First-principles data

Task: estimate the DFT-r2SCAN result for monoclinic CuScS$_2$ [C2/m] (calculated at 300 K).
Answer: cubic forces at classical thermal displacements percent of harmonic 21, four phonon percent of heat carrying phonons scattering 12 and tunnelling percent of conductivity 6

Q: What does DFT-r2SCAN give for foordite (tin niobate)?
A: The mean linear thermal expansion (1000 K) is 7.0 ppm/K and the mean linear thermal expansion (1300 K) is 7.1 ppm/K.

Task: estimate the r²SCAN+rVV10 result for orthorhombic K$_2$CoS$_2$ [Ibam] (calculated at 300 K).
Answer: median speed (heat carriers along the worst direction) 1.5 km/s and median lifetime (heat carriers along the worst direction) 6.3 ps

Task: estimate the HSE06 with spin–orbit coupling result for tetragonal YB$_2$C$_2$ [P4/mbm].
Answer: undoped carriers of each sign (300 K) 3.5e+21 per cm³, undoped carriers of each sign (600 K) 3.5e+21 per cm³ and undoped carriers of each sign (900 K) 3.6e+21 per cm³

Task: estimate the HSE06 with spin–orbit coupling result for p-type conduction in tetragonal MgBeS$_2$ [I$\bar{4}$2d].
Answer: Seebeck coefficient at 600 K (doping 1e+18 per cm³) 715 μV/K, Seebeck coefficient at 600 K (doping 1e+19 per cm³) 517 μV/K, Seebeck coefficient at 600 K (doping 1e+20 per cm³) 324 μV/K and Seebeck coefficient at 600 K (doping 1e+21 per cm³) 153 μV/K

Task: estimate the r²SCAN+rVV10 result for triclinic P$_2$TeO$_7$ [P$\bar{1}$] (calculated at 600 K).
Answer: lattice thermal conductivity within one 100 nm grain (a) 1.4 W/(m K), lattice thermal conductivity within one 100 nm grain (b) 1.6 W/(m K) and lattice thermal conductivity within one 100 nm grain (c) 1.2 W/(m K)

Q: What does DFT-r2SCAN give for LaBiO2Se [P21/m]?
A: The strongest infrared line is 250 cm-1, the strongest infrared line's intensity is 1469 km/mol, the total infrared intensity is 4848 km/mol and the highest polar longitudinal frequency is 512 cm-1.

Task: estimate the r²SCAN+U result for tetragonal MnZr(AsO$_4$)$_2$ [I$\bar{4}$m2] (calculated at 300 K).
Answer: lattice thermal conductivity (a) 6.4 W/(m K), lattice thermal conductivity (b) 6.4 W/(m K) and lattice thermal conductivity (c) 7.9 W/(m K)

Task: estimate the r²SCAN and r²SCAN+rVV10 result for rhombohedral MgZnSe$_2$ [R3m].
Answer: electronic permittivity 5.26, ionic permittivity 2.79, refractive index 2.29, birefringence 0.044, reflectance below the gap 0.154 and electronic polarisability 13.6 Å³ per formula unit

Task: estimate the r²SCAN with spin–orbit coupling result for electrons in CsVO3 [Pbcm] (remark: The electrons are so heavy that they may hop rather than move in bands, which the calculation assumes).
Answer: Seebeck coefficient at 300 K (doping 1e+18 per cm³) -770 μV/K, Seebeck coefficient at 300 K (doping 1e+19 per cm³) -571 μV/K, Seebeck coefficient at 300 K (doping 1e+20 per cm³) -374 μV/K and Seebeck coefficient at 300 K (doping 1e+21 per cm³) -181 μV/K

Task: estimate the DFT-r2SCAN result for cubic Zn$_3$BeSe$_4$ [P$\bar{4}$3m] (remark: without LO-TO splitting).
Answer: top optical phonon 446 cm⁻¹

Q: What does HSE06 with spin–orbit coupling give for hexagonal LuAl$_3$C$_3$ [P6$_3$/mmc]?
A: The undoped Seebeck coefficient (600 K) is -96 μV/K and the undoped Seebeck coefficient (900 K) is -107 μV/K.